| crystal | symmetry | theory | remark | ΔH_mix relative to Cs2Sn2Cl5I (Amm2) and Cs2Sn2Br5I (Amm2) [meV atom⁻¹] |
|---|---|---|---|---|
| Cs2Sn2Br4ClI | Amm2 | SevenNet-l3i5 (machine-learned potential) | doubtful: the cell and its end members may not have kept one structure | -1.179 |